Computed values

When the aqueous conversion of [Sr(C2H4O7P2)(H2O)5]²⁻ (distorted square antiprismatic, singlet, ligand bound by 1 alcohol OH and 2 phosphoryl O, protonated at coordinated alcohol O) to [Sr(C2H4O7P2)(H2O)3]²⁻ (octahedral, singlet, ligand bound by 3 phosphoryl O, protonated at alcohol O) (balanced by liquid water; ligand, in any protonation state: 1-hydroxyethane-1,1-diphosphonate) is calculated with LC-ωPBE-D3(BJ)/SMD//B3LYP-D4 with no outer waters (remark: not checked against measurements), the ΔG° at 25 °C is 5.1 kJ/mol.
We ran ωB97M-V/SMD//B3LYP-D4 with no outer waters on the aqueous conversion of [ZnCl(OH)(H2O)2] (distorted tetrahedral, singlet) to [ZnCl(OH)(H2O)] (trigonal planar, singlet) (balanced by liquid water) (remark: not checked against measurements) and found that its ΔG° at 25 °C is 24.1 kJ/mol.